[DFT (PBE)] half-Heusler TiPtGe in F-43m, cubic, neutral platinum vacancy (VPt), 24 atoms/cell: calculated largest eigenvalue gap in the neighborhood of the Fermi level = 0.615 eV, calculated HOMO-LUMO gap = 0.615 eV
[DFT (PBE)] CrGeTe2 in P-3m1, (10-10) surface, 3.6 Å film: DOS within ~0.2 eV of EF = 0.526 states/eV per atom, spin polarization P close to the Fermi level = 70.75 %, maximum atom-resolved spin moment = 3.639 μB